First-principles data

monoclinic In₂AlMgSr₂ in Cm; MS-PBEl; density of electronic states g(E) within roughly 0.2 eV on either side of the Fermi level: 0.407 states/eV per atom
orthorhombic Ga₂InP₃ in Cmc2₁; DFT-r2SCAN; maximum first-shell bond length around phosphorus: 2.554 angstrom